With PET-OMAD-S (machine-learned potential), we obtain for NbW2Ge3Si3 [I4mm] (-1% biaxial strain in the (100) plane) an energy relative to the unstrained cell of 3.482 meV/atom and a mean in-plane stress, positive in tension of -3.947 GPa. Calculations on In3AlP4 [Amm2] (+2% uniaxial strain along [010]) with PET-MAD-S 1.6 (machine-learned potential) yield an energy relative to the unstrained cell of 2.635 meV/atom and a uniaxial stress, positive in tension of 1.742 GPa. With PET-MAD-S 1.6 (machine-learned potential), we obtain for Tl2SrPbI6 [C2/m] (-1.5% biaxial strain in the (001) plane) an energy relative to the unstrained cell of 1.781 meV/atom and a mean in-plane stress, positive in tension of -0.445 GPa. With DFT (PBE), we obtain for cubic perovskite BaTiO3 (+3% biaxial strain in the (001) plane) an energy relative to the unstrained cell of 20.14 meV/atom and a mean in-plane stress, positive in tension of 7.906 GPa. Calculations on YScO3 [P2/m] (-0.5% biaxial strain in the (001) plane) with PET-OMAD-S+D3(BJ) (machine-learned potential) yield an energy relative to the unstrained cell of 0.264 meV/atom and a mean in-plane stress, positive in tension of -0.721 GPa. Calculations on BaSrHf2O6 [P4/mmm] (+2.25% shear strain between [001] and [110]) with DFT (PBE) yield an energy relative to the unstrained cell of 1.950 meV/atom and a shear stress of 1.916 GPa. Calculations on Fe2AlO4 spinel [Fd-3m] (-1.5% biaxial strain in the (111) plane) with CHGNet 0.3.0 (machine-learned potential) (remark: doubtful: the cells may differ in a second way, such as a distortion that only some of them made, so their differences needn't come from the stated change) yield an energy relative to the unstrained cell of -1.755 meV/atom and a mean in-plane stress, positive in tension of -2.637 GPa. Calculations on SnPbGe2 [P-4m2] (-1.5% biaxial strain in the (110) plane) with optB86b-vdW yield an energy relative to the unstrained cell of 2.626 meV/atom and a mean in-plane stress, positive in tension of -0.941 GPa. With DFT (r2SCAN), we obtain for HfZrO4 [Pc] (+0.5% biaxial strain in the (010) plane) an energy relative to the unstrained cell of 0.457 meV/atom and a mean in-plane stress, positive in tension of 1.263 GPa. Calculations on MoFeAl6 [C2/m] (-1.2% biaxial strain in the (100) plane) with EAM (force field) (remark: doubtful: it relaxed to a cell whose proportions differ from the given one's by over 8%) yield an energy relative to the unstrained cell of 1.618 meV/atom and a mean in-plane stress, positive in tension of -1.331 GPa. With EAM (force field), we obtain for TiMoCo4 [F-43m] (+1.5% uniaxial strain along [111]) an energy relative to the unstrained cell of 1.892 meV/atom and a uniaxial stress, positive in tension of 3.062 GPa. With DFT (PBEsol), we obtain for CaZrCo4Si4 [C2/m] (-2.25% uniaxial strain along [010], other dimensions held) an energy relative to the unstrained cell of 6.291 meV/atom and a uniaxial stress, positive in tension of -6.366 GPa. Calculations on Zr3SiO8 [P-43m] (+3.6% uniaxial strain along [110], other dimensions held) with DFT (r2SCAN) yield an energy relative to the unstrained cell of 14.86 meV/atom and a uniaxial stress, positive in tension of 11.91 GPa. Calculations on cubic SrTiO3 [Pm-3m] (-1.5% uniaxial strain along [111]) with SevenNet-l3i5 (machine-learned potential) yield an energy relative to the unstrained cell of 2.173 meV/atom and a uniaxial stress, positive in tension of -3.796 GPa. With PET-OMat-S+D3(BJ) (machine-learned potential), we obtain for anatase-type ZrO2 (-1.5% uniaxial strain along [001]) an energy relative to the unstrained cell of 1.406 meV/atom and a uniaxial stress, positive in tension of -2.067 GPa. With MACE-MPA-0 (machine-learned potential), we obtain for CaCu2O2 [I41/amd] (-1.6% uniaxial strain along [110]) an energy relative to the unstrained cell of 0.676 meV/atom and a uniaxial stress, positive in tension of -1.003 GPa.